Calculated properties

Task: estimate the HSE06@PBE result for ZrSnGeSiO8 (P1, No. 1).
Answer: calculated VBM–CBM gap 5.02 eV

Task: estimate the SG4 result for AgAu7CuSn2 (Cm, No. 8).
Answer: calculated VBM–CBM gap 0.00 eV

Q: What does TM give for Sr2GaTe4 (P21/m)?
A: The calculated VBM–CBM gap is 0.00 eV.

Task: estimate the HSE06 hybrid DFT result for the (110) face of Y3ZnGa2 (P4/mmm, No. 123) (film 5.0 angstroms in thickness).
Answer: calculated VBM–CBM gap 0.00 eV

Q: What does r2SCAN+D3(BJ)-ATM give for Sr4Ti4O11 (Pmm2, No. 25)?
A: The calculated VBM–CBM gap is 0.00 eV.

Q: What does r2SCAN+rVV10 give for the (11-20) face of MgLaPt4Al2 (R-3m, No. 166) (film 10.7 angstroms in thickness)?
A: The calculated VBM–CBM gap is 0.00 eV.

Q: What does HSE06 hybrid DFT give for the (100) face of YRhAu2 (I-4m2, No. 119) (film 10.4 angstroms in thickness)?
A: The calculated VBM–CBM gap is 0.00 eV.

Task: estimate the rVV10 result for a sheet of Re2STe3 (P-1, No. 2) (1L).
Answer: calculated VBM–CBM gap 0.87 eV

Task: estimate the MS-PBEl result for YScAs (P4/nmm, No. 129).
Answer: calculated VBM–CBM gap 0.00 eV

Task: estimate the HSE12 result for the (100) face of LaYSbO2 (I4mm, No. 107) (film 3.9 angstroms in thickness).
Answer: calculated VBM–CBM gap 0.00 eV

Q: What does MVS give for the (100) face of LiSrBi (Pnma, No. 62) (film 16.2 angstroms in thickness) (remark: doubtful: the cells may differ in a second way, such as a distortion that only some of them made, so their differences needn't come from the stated change)?
A: The calculated VBM–CBM gap is 1.44 eV.

Task: estimate the HSE06 hybrid DFT result for the (11-20) face of Sc2TeSe (P6_3/mmc, No. 194) (film 3.9 angstroms in thickness).
Answer: calculated VBM–CBM gap 0.00 eV